DFT results

La2MoWN6 (#6); LDA (remark: doubtful: the cell and its end members may not have kept one structure); ΔH_mix relative to LaWN3 (Pmc21) and LaMoN3 (Pmc21): 2.216 meV/atom